Simulation summary

DFT-r2SCAN gives interstitial H in non-crystalline Ga-Zn oxide of metal ratio Ga:Zn = 2:1 (model 6 (168 atoms/cell)) (remark: a learned potential made the glass; the activation energy is too high, to judge by measurements) a long-range migration barrier from the deepest site (charge +1) of 1.35 eV.
ωB97M-V/C-PCM//B3LYP-D4 with no outer waters gives the reaction of [VO2(H2O)4]⁺ with C2H5NO2 in water to give [VO(C2H5NO2)(OH)2(H2O)2]⁺ and H2O (ligand, in any protonation state: glycinate) (remark: not checked against measurements, and ωB97M-V/SMD's mean absolute error on binding constants is 8.1 log units) a log10 of the equilibrium constant at 25 °C of 9.7.
DFT (LDA) gives cubic zinc-blende GaN with 37.5% of the cations substituted by Sc (unstressed, disorder represented by a single Ga30Sc18N48 quasirandom cell) a lattice constant a of 4.587 Å.
transition-state theory on optB88-vdW//r²SCAN+rVV10 gives the reaction Mo(CO)6 → Mo(CO)5* + CO at a full inhibitor layer of trichloro(propyl)silane (bound by Si(nPr)Cl3 + H* → SiC3H7Cl2* + HCl; 2.6 per nm²) on amorphous Si3N4 with 4.3 NH2 and 4.3 NH per nm² (1.16 nm² cell, gas at 10 Pa) (remark: not checked against measurements; its edge-sharing tetrahedra may be unusually reactive; one patch of a glass that a learned potential made; the slab has a lower form; with estimated vibrations) a log10 of the net rate per site in s⁻¹, ignoring competing reactions (150 °C) of -20.5, a log10 of the net rate per site in s⁻¹, ignoring competing reactions (250 °C) of -16.7 and a log10 of the net rate per site in s⁻¹, ignoring competing reactions (350 °C) of -14.0.
TASK predicts that pseudomorphic In0.5Ga0.5As on InP(001) (at interface 2) (remark: the alloy is an ordered stand-in; the same calculation in HSE06 missed its lab check) has a valence band offset (VBM of In0.5Ga0.5As less that of InP) of 0.47 eV.
DFT-r2SCAN predicts that Co_i at the 30° Shockley partial in Si (space group Fd-3m) (Burgers vector 1/6⟨112⟩, line along ⟨110⟩, glide plane (111), core structure: glide set, with its core atoms paired along the line, one defect per 15.4 Å of line) has a distance from Co to its nearest atom (in the bulk, charge +1) of 2.41 Å, a Löwdin charge of Co (in the bulk, charge +1) of 0.77 e and a Hirshfeld moment of Co (in the bulk, charge +1) of 1.61 μB.
r²SCAN+rVV10 on rev-vdW-DF2 geometries predicts that an ordered monolayer of the phosphonic acid C6H7O3P (R-PO(OH)2 → RPO3H* + ½ H2, R = phenyl) on clean Au(111) single-crystal surface (coverage 3.43 molecules nm⁻², 1 per surface cell) (remark: this kind of calculation missed its lab check; such changes were mostly too negative; without the herringbone reconstruction) has a change in work function on coating of -0.70 eV.
transition-state theory on r²SCAN-D4//PBE0-D3(BJ) gives the gas-phase reaction SnMe3(OMe) → SnHMe3 + HCHO (remark: not checked against measurements) a log10 of the high-pressure rate constant in s⁻¹ (200 °C) of -9.4, a log10 of the high-pressure rate constant in s⁻¹ (300 °C) of -5.5 and a log10 of the high-pressure rate constant in s⁻¹ (400 °C) of -2.7.